Compound, Method, Remark, Result
the reaction SiH3N(CH3)2* → SiH2N(CH3)2* + H* on Si-terminated HfSi(210) (axes b < c < a), r2SCAN+rVV10//rev-vdW-DF2, the same calculation in rev-vdW-DF2 missed its lab check, energy barrier for the surface reaction from the adsorbed initial state 0.13 eV; transition-state energy referenced to the vapour-phase reactant -1.77 eV
the gas-phase reaction AlMe2(NHiPr) → AlMe2(NH2) + propene, ωB97M(2)//PBE0-D3(BJ), not checked against measurements, one-step enthalpic barrier at 298 K 306.2 kJ/mol